Calculated properties

At the RPBE + dilute-defect thermodynamics level, a missing rhenium atom (v_Re) in Al6Re (space group Cmcm, No. 63) (remark: the same calculation in r2SCAN missed its lab check on diffusion in compounds) shows an effective formation energy at 300 °C in the stoichiometric crystal of 1.04 eV, an effective formation energy at 300 °C with 0.2 at.% excess Al of 0.04 eV and an effective formation energy at 300 °C with 0.2 at.% excess Re of 2.62 eV.
At the PBEsol ΔSCF on r2SCAN+rVV10 geometries level, a surface Co atom (bonded to 9 Co, and to Si of the adsorbate; 0.1 Å below the adsorbate-free surface's top heavy atom) beside reacted Si(nPr)Cl3 (split into C3H7ClSi (on Co) and 2 × Cl (on Co)) on pristine Co(0001) (θ = 1.19 nm⁻²) (remark: its lab check passed, but had no case like this; other products may be lower; about the mean of a spin-split line) shows a Co 2p3/2 binding energy shift relative to the substrate peak of 0.01 eV.
At the harmonic transition-state theory on optB88-vdW//rev-vdW-DF2 level, the reaction of adsorbed RhCl(PF3)2 with adsorbed AlH2 to form adsorbed Rh(PF3)2 and AlH2Cl on Rh(111) (remark: the same calculation in rev-vdW-DF2 missed its lab check on barriers; a bond is so stretched that an adsorbate may be little more than its pieces) shows a log10 of the forward rate constant in s⁻¹ at 200 °C, per site at unit coverages of 10.9, a log10 of the forward rate constant in s⁻¹ at 300 °C, per site at unit coverages of 11.2, a log10 of the forward rate constant in s⁻¹ at 400 °C, per site at unit coverages of 11.5 and a base-10 logarithm of the per-site reverse rate constant in s⁻¹ at 300 °C and unit coverages of 4.6.
According to optB88-vdW//r2SCAN+rVV10, trichloro(cyclopentadienyl)hafnium adsorbed on a full inhibitor layer of (dimethylamino)trimethylsilane (bound by SiMe3(NMe2) + H* → SiC3H9* + C2H7N; 2.5 per nm²), less one molecule per cell, on non-crystalline HfO2 with 6.7 surface OH groups per square nanometer (supercell area of 1.19 nm²) (remark: not checked against measurements; includes a rearrangement of the surface; one patch of a glass that a learned potential made) has a molecular ΔE_ads (negative for binding) of -1.33 eV.
At the B2GP-PLYP-D3(BJ)//ωB97X-D3(BJ) level, gaseous CH2FBr (name: bromofluoromethane) (remark: not checked against measurements) shows an adiabatic EA (anion relaxes to weakly associated fragments) of 0.70 eV and a VDE (anion optimizes to a loose complex of fragments) of 3.56 eV.
According to r²SCAN, an O atom (bonded to 2 Ga and 1 Zn; 2.53 Å from the defect) at interstitial H (charge -1; as H on metal; nearest metals Ga at 1.7 Å, Zn at 1.7 Å, Zn at 2.8 Å, Ga at 3.1 Å and Zn at 3.2 Å) in amorphous InGaZnO4 (remark: not checked against measurements; a learned potential made the glass; usually not the lowest form at this charge; without the cell's charged background, about 0.2 eV higher per unit of positive charge; with the core hole its sign may differ) has a ΔEB(O 1s, initial state) with respect to the pristine-film O average of -0.25 eV and a defect-induced initial-state shift in the O 1s binding energy of the same atom of -0.10 eV.
According to r2SCAN+rVV10//rev-vdW-DF2, O* on Si-terminated C54-TiSi2(111) (Si precoverage 13.2 nm⁻²) (A = 1.36 nm²) (remark: the same calculation in rev-vdW-DF2 missed its lab check on clean surfaces; the search may have missed a lower arrangement of the layer) has an energy of formation from H2O(g) and H2(g) of -0.98 eV and an adsorption energy penalty vs. the clean surface (positive = weaker binding) of 0.14 eV.
According to LAK on r2SCAN geometries, an In atom (bonded to 4 O; 3.69 Å from the defect) at interstitial H (charge -1; as H on metal; nearest metals In at 1.9 Å, In at 1.9 Å, Zn at 3.0 Å, Ga at 3.3 Å and In at 3.4 Å) in a-InGaZnO (In:Ga:Zn = 2:2:1) (remark: such values missed their lab check, which had only other elements; a learned potential made the glass; usually not the lowest form at this charge) has a C_Q(¹¹⁵In) of -284 MHz.